Relaxed structures from a DFT study of the reaction In(CH3)3(g) → In(CH3)2* + CH3* (dissociative adsorption; In(CH3)2 goes to the As atom and CH3 to the In atom) at two bonded surface atoms (bare In and bare As) on clean InAs(110)

They can include metastable forms and reference structures, such as a clean host or a free molecule. Learned potentials proposed many of the starting structures, and made any amorphous part.

A slab (As30C3H21In31), relaxed in r2SCAN+rVV10 with the first 24 atoms held:
85
Lattice="12.9031 0 0 0 12.1652 0 0 0 27.5" pbc="T T F"
H 0 1.01 6
H 4.301 1.01 6
H 8.602 1.01 6
H 0 7.093 6
H 4.301 7.093 6
H 8.602 7.093 6
H 2.151 3.679 6.18
H 6.452 3.679 6.18
H 10.753 3.679 6.18
H 2.151 9.761 6.18
H 6.452 9.761 6.18
H 10.753 9.761 6.18
In 0 0 7.429
In 4.301 0 7.429
In 8.602 0 7.429
As 2.151 4.562 7.429
As 6.452 4.562 7.429
As 10.753 4.562 7.429
In 0 6.083 7.429
In 4.301 6.083 7.429
In 8.602 6.083 7.429
As 2.151 10.645 7.429
As 6.452 10.645 7.429
As 10.753 10.645 7.429
In 2.15 2.947 9.533
In 6.45 2.949 9.536
In 10.754 2.949 9.536
In 2.15 9.033 9.537
In 6.456 9.037 9.541
In 10.748 9.037 9.541
As -0.001 1.425 9.605
As 4.301 1.425 9.605
As 8.602 1.429 9.607
As 4.304 7.513 9.602
As 8.602 7.508 9.606
As 12.9 7.513 9.602
As 2.15 4.439 11.721
As 6.455 4.43 11.731
As 10.748 4.43 11.731
In 4.308 5.965 11.708
In 8.602 5.972 11.723
In 12.895 5.965 11.707
As 2.15 10.512 11.725
As 6.459 10.52 11.732
As 10.745 10.52 11.732
In 4.302 12.041 11.712
In 12.901 12.041 11.712
In 8.602 12.063 11.727
As 4.304 7.547 13.829
As 12.898 7.547 13.829
As 4.304 1.396 13.857
As 8.602 1.433 13.885
As 12.899 1.396 13.856
In 2.15 2.911 13.902
As 8.601 7.526 13.863
In 6.435 2.946 13.951
In 10.768 2.946 13.951
In 2.149 9.081 13.978
In 6.455 9.076 13.979
In 10.747 9.076 13.979
In 8.602 5.549 15.548
In 4.399 5.61 15.538
In 12.805 5.611 15.539
In 8.601 11.626 15.595
In 4.307 11.703 15.721
In 12.895 11.703 15.721
As 2.15 4.403 16.121
As 6.464 4.24 16.289
As 10.74 4.24 16.289
As 2.15 10.324 16.278
As 6.459 10.333 16.307
As 10.743 10.333 16.308
H 0.237 1.709 16.788
H 4.072 1.716 16.79
C 0.392 1.458 17.843
C 3.91 1.462 17.843
H 0.729 0.429 18.002
H 3.574 0.432 17.997
H 4.832 1.645 18.394
H 12.372 1.644 18.389
In 2.15 2.716 18.371
C 2.145 4.109 20.027
H 1.26 4.744 19.979
H 3.034 4.738 19.992
H 2.136 3.568 20.973

A slab (As30C3H21In31), relaxed in r2SCAN+rVV10 with the first 24 atoms held:
85
Lattice="12.9031 0 0 0 12.1652 0 0 0 27.5" pbc="T T F"
H 0 1.01 6
H 4.301 1.01 6
H 8.602 1.01 6
H 0 7.093 6
H 4.301 7.093 6
H 8.602 7.093 6
H 2.151 3.679 6.18
H 6.452 3.679 6.18
H 10.753 3.679 6.18
H 2.151 9.761 6.18
H 6.452 9.761 6.18
H 10.753 9.761 6.18
In 0 0 7.429
In 4.301 0 7.429
In 8.602 0 7.429
As 2.151 4.562 7.429
As 6.452 4.562 7.429
As 10.753 4.562 7.429
In 0 6.083 7.429
In 4.301 6.083 7.429
In 8.602 6.083 7.429
As 2.151 10.645 7.429
As 6.452 10.645 7.429
As 10.753 10.645 7.429
In 2.152 2.945 9.531
In 6.449 2.948 9.535
In 10.753 2.947 9.535
In 2.149 9.035 9.538
In 6.458 9.037 9.542
In 10.75 9.039 9.542
As 0 1.424 9.609
As 4.301 1.424 9.603
As 8.601 1.428 9.607
As 4.304 7.515 9.601
As 8.604 7.508 9.606
As 12.9 7.512 9.601
As 2.153 4.441 11.717
As 6.457 4.43 11.729
As 10.746 4.424 11.733
In 4.312 5.967 11.706
In 8.602 5.973 11.723
In 12.892 5.958 11.701
As 2.151 10.513 11.726
As 6.459 10.52 11.733
As 10.747 10.523 11.732
In 0.002 12.045 11.723
In 4.304 12.042 11.711
In 8.601 12.062 11.728
As 4.307 7.549 13.828
As 12.896 7.544 13.815
As 0.004 1.4 13.877
As 4.313 1.377 13.858
As 8.601 1.432 13.886
In 2.169 2.906 13.891
In 6.428 2.941 13.944
As 8.592 7.531 13.861
In 10.767 2.942 13.955
In 2.149 9.077 13.976
In 6.45 9.091 13.989
In 10.744 9.07 13.971
In 4.401 5.617 15.54
In 8.6 5.554 15.544
In 12.792 5.617 15.528
In 8.606 11.626 15.599
In 0.011 11.662 15.692
In 4.313 11.735 15.789
As 2.144 4.416 16.104
As 6.463 4.242 16.281
As 10.734 4.244 16.289
As 2.157 10.296 16.28
As 6.467 10.335 16.323
As 10.75 10.328 16.302
H 3.13 1.268 16.696
H 0.093 1.75 16.924
H 4.678 1.859 17.481
C 3.714 1.374 17.611
C 0.337 1.55 17.974
H 0.661 0.515 18.126
H 3.701 0.509 18.271
In 2.113 2.796 18.377
H 12.351 1.744 18.572
H 3.494 4.636 19.835
C 2.543 4.137 20.015
H 1.758 4.887 20.104
H 2.608 3.583 20.952

A slab (As30C3H21In31), relaxed in r2SCAN+rVV10 with the first 24 atoms held:
85
Lattice="12.9031 0 0 0 12.1652 0 0 0 27.5" pbc="T T F"
H 0 1.01 6
H 4.301 1.01 6
H 8.602 1.01 6
H 0 7.093 6
H 4.301 7.093 6
H 8.602 7.093 6
H 2.151 3.679 6.18
H 6.452 3.679 6.18
H 10.753 3.679 6.18
H 2.151 9.761 6.18
H 6.452 9.761 6.18
H 10.753 9.761 6.18
In 0 0 7.429
In 4.301 0 7.429
In 8.602 0 7.429
As 2.151 4.562 7.429
As 6.452 4.562 7.429
As 10.753 4.562 7.429
In 0 6.083 7.429
In 4.301 6.083 7.429
In 8.602 6.083 7.429
As 2.151 10.645 7.429
As 6.452 10.645 7.429
As 10.753 10.645 7.429
In 2.15 2.937 9.515
In 6.451 2.951 9.537
In 10.754 2.951 9.538
In 2.161 9.033 9.541
In 6.445 9.029 9.532
In 10.747 9.034 9.534
As 4.302 1.421 9.609
As 8.603 1.428 9.604
As 12.901 1.42 9.61
As -0.001 7.519 9.602
As 4.302 7.501 9.615
As 8.6 7.508 9.607
As 6.452 4.439 11.722
As 10.75 4.439 11.73
As 2.154 4.478 11.658
In 8.598 5.975 11.728
In 12.889 5.985 11.717
As 2.153 10.497 11.748
As 6.458 10.506 11.724
As 10.744 10.508 11.73
In 0 12.028 11.714
In 4.306 12.032 11.714
In 8.598 12.052 11.716
In 4.322 5.99 11.759
As 0.003 1.441 13.839
As 4.317 1.432 13.849
As 8.561 1.449 13.847
In 2.174 2.955 13.797
In 10.732 2.938 13.936
As 4.311 7.439 13.934
As 0.013 7.528 13.873
As 8.586 7.507 13.883
In 6.409 9.026 13.946
In 6.422 3.031 13.979
In 2.215 9.025 13.988
In 10.74 9.033 13.956
In 12.76 5.544 15.541
In 8.594 11.638 15.533
In 12.887 11.632 15.54
In 8.56 5.527 15.579
In 4.318 11.638 15.572
As 2.204 4.474 15.979
In 4.508 5.984 16.156
As 6.459 4.217 16.315
As 10.698 4.205 16.288
As 6.46 10.336 16.266
As 10.742 10.346 16.263
As 2.145 10.377 16.285
H 4.729 1.743 17.335
H 12.246 1.71 17.316
In 2.035 2.32 17.446
C 4.185 7.198 17.928
H 3.225 7.709 17.852
H 4.978 7.942 18.007
C 0.106 1.572 18.084
C 3.965 1.579 18.098
H 0.172 0.526 18.388
H 3.912 0.527 18.384
H 4.194 6.562 18.813
H 12.694 2.161 18.949
H 4.272 2.156 18.975
